Calculated properties

We ran binary-encounter-Bethe (BEB) theory on G0W0 levels//ωB97X-D3(BJ) on gaseous MoCpBr (name: bromo(cyclopentadienyl)molybdenum) (remark: not checked against measurements) and found that its electron-impact ionization rate constant (Maxwellian EEDF, Te = 2 eV) is 1.8e-15 m³/s, its electron-impact ionization rate constant (Maxwellian EEDF, Te = 3 eV) is 9.7e-15 m³/s, its electron-impact ionization rate constant (Maxwellian EEDF, Te = 5 eV) is 4.7e-14 m³/s and its electron-impact ionization rate constant (Maxwellian EEDF, Te = 10 eV) is 1.9e-13 m³/s.

When the etch step (*CH2)2(*O)SiF + H(g) → (*CH2)2SiF• + *OH (H• breaking the Si-O back bond, from the O side; CH2 in place of two of the site's O neighbours) on (101) surface of α-cristobalite SiO2 with a single-silanol density of 4.9 nm⁻² (1.63 nm² cell) is calculated with rev-vdW-DF2//r²SCAN+rVV10 (remark: r2SCAN+rVV10 missed its lab check on barriers; a lower path may exist; semilocal DFT tends to lower or remove radicals' barriers), the barrier height ΔE‡ above the adsorbed pre-reaction complex is 1.39 eV, the energy of the transition state with respect to the infinitely separated reactants is 1.29 eV and the energy barrier for the reverse reaction is 0.42 eV.

We ran r²SCAN+rVV10 on rescaled r²SCAN geometries on He_i in Mo3Al in No. 223 (another low site, He next to 3 Mo and 1 Al, 1.68 Å from the nearest ideal Al site) (remark: not checked against measurements) and found that its ΔE without ZPE vs. the lowest-energy r2SCAN site (He next to 3 Mo and 2 Al) is 0.17 eV.

When AlHF* dissociation to AlF* + H* on the (110) face of Al-terminated D0₂₃ (ZrAl3-type) ZrAl3 is calculated with rev-vdW-DF2 (remark: this method puts whole depositions too far uphill), the ΔE_rxn (species adsorbed separately) is 0.21 eV.

When vanadium at the zinc position in ordered Mg0.5Zn0.5Se in No. 115 (an ordered alloy, in the growth that favours it most, with chemical potentials relative to the elements of -1.16 eV for V and -0.67 eV for Zn) is calculated with r²SCAN+rVV10 with HSE06 band edges (remark: not checked against measurements), the defect formation energy at the valence band maximum (q = +2) is -0.45 eV, the defect formation energy at the valence band maximum (q = +1) is -0.48 eV, the defect formation energy at the valence band maximum (q = 0) is 1.22 eV, the defect formation energy at the valence band maximum (q = -1) is 4.57 eV and the formation energy ΔEf with the Fermi level at the center of the bandgap is 0.99 eV.

We ran LDA on r²SCAN+rVV10 geometries on an orthorhombic (Pca2_1) HfO2(001) ferroelectric capacitor with N-terminated NbN(111) electrodes at zero bias (8 cation planes thick, rock-salt NbN strained to fit the film, abrupt single-domain model, polarization counted from cubic fluorite) (remark: the same calculation in r2SCAN+rVV10 missed its lab check; an electrode reconstructed; includes any change in the interface's bonding) and found that its switching-induced shift of the electron injection barrier (P away from minus toward the electrode) is -1.32 eV.

We ran LDA on bilayer ZnBr2 on HfSe2 (CdI2-type, parallel, AbC AbC) (sites lettered from the bottom, anions in capitals, strained to a common lattice) (remark: not checked against measurements) and found that its VB edge position relative to E_vac on the upper side is -5.417 eV and its conduction-band minimum (CBM) measured from the upper-surface vacuum level is -5.167 eV.

When interstitial O near the interface of amorphous Al2O3 on amorphous In3GaZn2O8 (2.7 Å into the amorphous In3GaZn2O8 from interface 1, bonded to 1 In + 1 O + 1 Zn at charge +1, bonded to 2 Ga + 1 In at charge -2) is calculated with HSE06 (remark: one site in one model; shallow levels aren't counted; the defect moves or rebonds away from this site; its depth differs with its charge), the stable charge state q at EF = EV (amorphous In3GaZn2O8) is 1 e and the stable charge state at the CBM of amorphous In3GaZn2O8 is -2 e.

We ran RPBE on Au self-diffusion along the Σ5 (001) twist grain boundary in fcc Au (remark: the same calculation in r2SCAN missed its lab check; may depend on the cell's width) and found that its diffusion barrier of the Au self-interstitial along [310] is 0.21 eV and its diffusion barrier of the Au self-interstitial along [-130] is 0.21 eV.

When vanadium (V, which isn't a vacancy) on Al's site in alpha-Al2O3 in R-3c (charge -1, spin 3/2, about C3 symmetry, nucleus: O with 3 Al at 1.80 to 1.92 Å and 1 V at 2.03 Å, 2.03 Å from the atom with the most spin, mean of 3 alike) is calculated with HSE06, the ¹⁷O principal hyperfine coupling constant (smallest in magnitude) is 0.61 MHz, the principal component of A(¹⁷O) with the second-largest magnitude is 1.50 MHz, the ¹⁷O A-tensor eigenvalue of largest magnitude is 3.59 MHz and the core-polarization contribution to the ¹⁷O isotropic hyperfine coupling constant is 0.58 MHz.

When Ru(Me-amd)2(CO)2 adsorbed on Al-terminated RuAl(100) precovered with 1.9 CH3CH(CH2)CH3 per nm² (1.61 nm² cell, Me-amd: N,N'-dimethylacetamidinate) is calculated with rev-vdW-DF2 (remark: this method missed its lab check on clean surfaces), the chemisorption or physisorption energy (negative if bound) is -2.52 eV and the change in adsorption energy relative to the clean surface (positive = weaker binding) is -0.33 eV.

We ran HISS on (O2)_i in a-InGaO (In:Ga = 1:5) (mean over sites beside voids) (remark: a learned potential made the glass; not checked against measurements, and a related check on crystals missed) and found that its (0/2-) charge transition level below the CBM is 1.30 eV, its (0/-) charge transition level below the CBM is 1.53 eV and its (-/2-) charge transition level below the CBM is 1.08 eV.

When Mo diffusion along the coincidence interface of Cu(111) with β-Si3N4(0001) (matched at 9:1 surface cells, rotated by 0°, Si3N4 strained by -0.3% and -0.3%) is calculated with RPBE (remark: the same calculation in r2SCAN missed its lab check; an idealized interface), the segregation energy referenced to the solute's lowest-energy site in bulk Cu (negative values favor segregation) is -0.63 eV.

We ran TASK on r²SCAN geometries on Be-doped InSb (F-43m, 4.5×10²⁰ cm⁻³, 3.12% of In sites substituted) (periodic array of neutral dopants, at the undoped r2SCAN+rVV10 lattice, no spin-orbit coupling) (remark: not checked against measurements) and found that its dopant scattering strength for holes 0.25 eV from the band edge at scattering vector 0.48 Å⁻¹, as rms matrix element times cell volume is 44 eV Å³.

When WC in No. 187 (WC-type structure, in shear on (0001) along [2-1-10], other stresses relaxed) is calculated with r²SCAN (remark: past the first instability in r2SCAN), the effective elastic constant of the slowest sound wave at shear strain γ = 17.5% is -31.7 GPa and the effective elastic constant of the slowest sound wave at shear strain γ = 21% is -1111.1 GPa.

When the elementary step CH2CHCC* + * → CHCHCC* + H* on Ni2Al3(10-11) with Al termination is calculated with rev-vdW-DF2, the C-H bond length in the transition state (breaking bond) is 1.84 angstrom, the absolute value of the transition-state imaginary frequency, frozen slab is 787 cm-1, the net Bader charge of the adsorbate at the transition state is -3.73 e and the ZPVE correction to the forward barrier height is -0.19 eV.

When a vacancy of O next to interstitial H in Cu2O in Pn-3m (in its lowest form at each charge) is calculated with r²SCAN (remark: not checked against measurements), the relaxation volume of the defect with charge -1, electron chemical potential at the VBM is -17.8 Å3, the relaxation volume in charge state -1 with the Fermi level at the conduction band minimum is -20.7 Å3, the (dE_f/dε_∥)_min over orientations, (001) biaxial strain, tension positive, q = -1, EF = E_VBM is 21 meV/%, the maximum dE_f/dε over defect orientations for biaxial tensile strain in the (001) plane, q = -1, EF at the VBM is 64 meV/%, the lowest slope of formation energy vs. tensile strain among defect orientations, uniaxial stress along [110], charge -1, Fermi level at the valence band maximum is 1 meV/% and the maximum strain derivative of the defect formation energy over orientations, uniaxial tension along [110], charge state -1, Fermi level at the VBM is 25 meV/%.

When the reaction Ru(dmpd)2* → Ru(CH3C(CH2)CHC(CH2)CH2)(dmpd)* + H* on Ru(10-15) precovered with 11.8 H per nm² (1.69 nm² cell, dmpd: 2,4-dimethylpentadienyl) is calculated with rev-vdW-DF2 (remark: this method missed its lab check on clean surfaces' barriers; an adsorbed state may be short-lived), the Ea from the adsorbed reactant is 0.75 eV.

When a N_O-N_O pair in cubic Y2O3 (charge -1, spin 1/2, about C2 symmetry, nucleus: O with 4 Y at 2.25 to 2.37 Å, 2.97 Å from the atom with the most spin, mean of 2 alike) is calculated with HSE06 (remark: this charge is never the stable one), the ¹⁷O A_iso is -1.22 MHz, the anisotropic part b of the ¹⁷O hyperfine interaction (A∥ = a_iso + 2b) is -1.31 MHz, the ¹⁷O CQ is -0.67 MHz, the EFG asymmetry (Vxx − Vyy)/Vzz is 0.74, the Voronoi atomic spin population ρ is 0.007 electrons and the spin-up minus spin-down p occupation in the atom's PAW sphere is 0.005 electrons.

We ran r²SCAN on an O atom (bonded to 1 In, 1 Ga and 1 Zn; 3.01 Å from the defect) at interstitial H (charge +1; as a hydroxyl; nearest metals Ga at 2.4 Å, Ga at 2.5 Å, Zn at 2.9 Å, In at 3.1 Å and Ga at 3.2 Å) in In-Ga-Zn oxide (amorphous, 1:2:1 metal atomic ratio) (remark: such values missed their lab check; a learned potential made the glass) and found that its C_Q (e²qQ/h) of ¹⁷O is 4.01 MHz and its electric-field-gradient (EFG) asymmetry η is 0.74.

We ran ωB97M-V/SMD//B3LYP-D4 on Si–Si bond rupture in aqueous medium with HF as the etching species (silicon represented by the cluster SiF3–Si(OH)3) (3 further explicit waters, etchant at 1 mol/L, associative path) (remark: this method missed its lab check) and found that its largest free energy barrier at 25 °C measured from the reactants or any preceding on- or off-pathway minimum is 78.7 kJ mol⁻¹, its log10 of the reaction rate per bond in 1/s from the Eyring equation at 25 °C with 1 M etchant is -1.0 and its log_10 of the per-bond second-order Eyring rate constant (M⁻¹ s⁻¹) at 25 °C in the dilute limit is -0.6.

When NiCp2 adsorbed on Ni/Si-terminated NiSi(111) precovered with 7.8 Ni per nm² (1.54 nm² cell) is calculated with optB88-vdW//rev-vdW-DF2 (remark: the same calculation in rev-vdW-DF2 missed its lab check on clean surfaces; an adsorbate's ring lies on the surface, and has nearly left its metal), the chemisorption or physisorption energy (negative if bound) is -3.23 eV.

We ran r²SCAN on a free-standing 2.29 nm thick (110) film of OsSi in Pm-3m (11 atomic layers, 300 K, current along [1-10]) (remark: not checked against measurements) and found that its Sharvin conductance per unit width is 11.9 G₀/nm, its area-normalized ballistic conductance is 0.404 ×10¹⁵ S/m², its ballistic conductance per unit area normalised by its bulk value is 0.884 and its conductivity ratio σ/σ_bulk assuming equal, constant relaxation times is 0.595.

When a C atom (bonded to F and 2 C, and to Hf of the surface) of intact adsorbed hexafluorobutadiene on bare monoclinic HfO2(001) (coverage 0.95 per nm²) is calculated with r²SCAN+rVV10 (remark: the surface is metastable, as it has a lower form; at best metastable, as a reacted form is lower; a bond of the surface opens), the C–F bond length is 1.43 angstrom, the shortest C–C bond length is 1.45 angstrom, the longest C-C bond distance is 1.51 angstrom, the C–Hf bond length to the surface is 2.36 angstrom and the Δz above the uppermost heavy atom of the adsorbate-free surface is 1.0 angstrom.

When a Zn atom (bonded to 4 O; 3.24 Å from the defect) at an O vacancy (charge 0; the missing O was bonded to 3 In and 1 Zn; nearest metals In at 2.0 Å, Zn at 2.4 Å, In at 2.5 Å, In at 2.5 Å and In at 3.0 Å) in amorphous In-Ga-Zn oxide (In:Ga:Zn = 1:3:6) is calculated with r²SCAN (remark: such values missed their lab check; a learned potential made the glass; it may ionize in a larger cell), the ⁶⁷Zn quadrupole coupling constant (C_Q) is 20.3 MHz and the electric-field-gradient (EFG) asymmetry η is 0.44.

When an O atom (bonded to 4 In; 3.94 Å from the defect) at interstitial H (charge -1; as H on metal; nearest metals In at 1.8 Å, In at 2.6 Å, In at 2.9 Å, In at 3.0 Å and In at 3.1 Å) in In-Ga-Zn oxide (amorphous, 10:1:1 metal atomic ratio) is calculated with HSE06 on r²SCAN geometries (remark: such values missed their lab check; a learned potential made the glass; the structure isn't a minimum in HSE06; usually not the lowest form at this charge), the C_Q (e²qQ/h) of ¹⁷O is 1.88 MHz.

When an O atom (neighbours Ga at 1.84 Å (which has 5 O), Ga at 1.85 Å (4 O), In at 2.15 Å (6 O)) in amorphous In-Ga oxide (In:Ga = 1:2) (defect-free, quenched sample 7) is calculated with HSE06 ΔSCF on r²SCAN geometries (remark: not checked against measurements; a learned potential made the glass), the oxygen 1s core-level binding energy minus its mean value in the film without defects is -0.06 eV.

We ran rev-vdW-DF2//r²SCAN+rVV10 on the etch step *TaOF + *F → TaOF2(g) (the Ta is an adatom, and takes F from the terrace) on Ta(110) + 0.8 F nm⁻² (terrace) (1.23 nm² cell) (remark: not checked against measurements; a higher saddle may lie on the way; its electronic state is in doubt; the open-shell product is less sure) and found that its overall energy barrier, desorption included (largest energy rise from any state to any later state) is 4.51 eV.

When Ta on Hf's site next to interstitial O in HfZrO4 in Pc (polar orthorhombic phase, Hf and Zr in alternate (001) planes, charge -2, spin 1/2, about C1 symmetry, nucleus: Zr with 7 O at 2.03 to 2.30 Å, 3.42 Å from the atom with the most spin) is calculated with DD-PBE0 on HSE06 geometries (remark: hardly checked against measurements for such a metal; the isotropic part lacks core polarization), the ⁹¹Zr dipolar hyperfine term T (A∥ = a_iso + 2T) is 0.41 MHz.

When an ordered monolayer of the sulfonic acid C6H6O3S (R-SO3H → RSO3* + ½ H2, R = phenyl) on bare Ag(111) surface (3.47 molecules per nm², 1 per cell) is calculated with BEEF-vdW on rev-vdW-DF2 geometries (remark: not checked against measurements), the energy of reaction per attached molecule starting from the unfunctionalised substrate and the gas (negative if downhill) is -0.81 eV and the bare-surface work function Φ0 is 4.63 eV.

When the addition MoO2Cl2(g) + HF(g) → MoO(OH)Cl2F(g) is calculated with ωB97X-D3(BJ), the Hirshfeld stockholder charge of the first reactant's molybdenum atom is 0.89 e, the internuclear distance of the reacting H–F bond in the second reactant is 0.93 angstrom and the Mayer bond order in reactant 2 of the H–F bond involved in the reaction is 0.97.

When gaseous Y(allyl)3⁺ (doublet, cation of: tris(allyl)yttrium) is calculated with ωB97X-D3(BJ), the shortest center-to-ligand Y-C distance is 2.407 angstrom, the longest Y–C distance from the central atom to a ligand is 2.895 angstrom, the smallest allyl-Y-allyl angle is 113 degrees and the largest allyl-Y-allyl angle is 124 degrees.